Simulation summary

YBiO3 (space group R-3), (0001) surface, 4.9 Å film / PBEsol / E_surf: 1.4 J/m²
niobium manganese silicide (Nb2MnSi2) (space group P4/mbm, #127), (100) surface plane, thickness t = 12.6 Å / HISS (remark: not the ground state; doubtful: it includes the strain energy of another functional's geometry) / E_surf: 2.7 J/m²
Sr2ZnNAs (space group P2_1/m, #11), (010) surface plane, thickness t = 6.0 Å / PBEsol / E_surf: 1.0 J/m²
intermetallic Zr3FeCu (space group C2/m, #12), (110) surface plane, thickness t = 9.1 Å / LDA (remark: doubtful: it includes the strain energy of another functional's geometry) / E_surf: 2.2 J/m²